We ran transition-state theory on RPBE with PBEsol's prefactor on a single Nb adatom at an A step (with a square microfacet) of Pd(111) (remark: the same calculation in r2SCAN+rVV10 missed its lab check on barriers; the adatom is metastable, as it's lower once it enters or rearranges the surface; the program warned about an electronic state; the slab's magnetism may be an artefact; the prefactor is assumed, and may be tenfold off) and found that its rate constant k(25 °C) per path for terrace hops is 7.7e+10 s⁻¹ and its rate constant k(100 °C) per path for terrace hops is 1.7e+11 s⁻¹.
We ran transition-state theory on RPBE with r2SCAN+rVV10's prefactor on a single Pd atom adsorbed at the B step edge (triangular microfacet) of Ir(111) (remark: the same calculation in r2SCAN+rVV10 missed its lab check on barriers) and found that its rate constant k(25 °C) per path for terrace hops is 1.6e+09 s⁻¹, its rate constant k(100 °C) per path for terrace hops is 6.6e+09 s⁻¹, its rate constant k(250 °C) per path for terrace hops is 3.3e+10 s⁻¹ and its rate constant k(400 °C) per path for terrace hops is 8.2e+10 s⁻¹.
We ran transition-state theory on PBEsol with r2SCAN+rVV10's prefactor on a lone Sb adatom at a square-microfaceted A step on Au(111) (remark: the same calculation in r2SCAN+rVV10 missed its lab check on barriers; only a scale, as the barrier is under 3 kT) and found that its rate constant k(400 °C) per path for terrace hops is 1.5e+11 s⁻¹.
We ran transition-state theory on RPBE with r2SCAN+rVV10's prefactor on Mo adatom at a close-packed Ag(100) step (remark: the same calculation in r2SCAN+rVV10 missed its lab check on barriers; the adatom is metastable, as it's lower once it enters or rearranges the surface) and found that its rate constant k(25 °C) per path for terrace hops is 92000 s⁻¹, its rate constant k(100 °C) per path for terrace hops is 2.9e+06 s⁻¹, its rate constant k(250 °C) per path for terrace hops is 1.5e+08 s⁻¹ and its rate constant k(400 °C) per path for terrace hops is 1.3e+09 s⁻¹.
When a single Ti adatom at an A step (with a square microfacet) of Al(111) is calculated with transition-state theory on RPBE with r2SCAN+rVV10's prefactor (remark: the same calculation in r2SCAN+rVV10 missed its lab check on barriers; the adatom is metastable, as it's lower once it enters or rearranges the surface; only a scale, as the barrier is under 3 kT), the rate constant k(250 °C) per path for terrace hops is 1.6e+11 s⁻¹ and the rate constant k(400 °C) per path for terrace hops is 3e+11 s⁻¹.
When a single Ti atom adsorbed at the B step edge (triangular microfacet) of Cu(111) is calculated with transition-state theory on PBEsol with r2SCAN+rVV10's prefactor (remark: the same calculation in r2SCAN+rVV10 missed its lab check on barriers; only a scale, as the barrier is under 3 kT), the rate constant k(25 °C) per path for terrace hops is 6.9e+11 s⁻¹, the rate constant k(100 °C) per path for terrace hops is 8.4e+11 s⁻¹, the rate constant k(250 °C) per path for terrace hops is 1e+12 s⁻¹ and the rate constant k(400 °C) per path for terrace hops is 1.2e+12 s⁻¹.
When a single Ag atom adsorbed at the B step edge (triangular microfacet) of Pt(111) is calculated with transition-state theory on PBEsol (remark: the same calculation in r2SCAN+rVV10 missed its lab check on barriers; only a scale, as the barrier is under 3 kT), the rate constant k(250 °C) per path for terrace hops is 1.1e+11 s⁻¹ and the rate constant k(400 °C) per path for terrace hops is 2e+11 s⁻¹.
We ran transition-state theory on r2SCAN+rVV10 with PBEsol's prefactor on a lone Bi adatom at a square-microfaceted A step on Ru(0001) (remark: this method missed its lab check on barriers; the slab's magnetism may be an artefact; only a scale, as the barrier is under 3 kT) and found that its rate constant k(400 °C) per path for terrace hops is 9.4e+10 s⁻¹.